DFT results

## SiO2(101) (α-cristobalite, 4.9 single silanols/nm²), band of the O-H stretch of weakly hydrogen-bonded OH bonded to Si (the 2nd highest in wavenumber of 3 such; one mode per cell) at the reacting site after the step Hf-O-H* + HfCl4 → Hf-O-HfCl3* + HCl (earlier: HfCl4 binds at O-H and loses Cl as HCl, then H2O replaces the grafted group's Cl with OH, releasing HCl (three times)), 1.6 nm² cell
GGA-PBEsol results
remark: the product may have lower forms
average length of the bonds undergoing the stretching vibration: 0.981 Å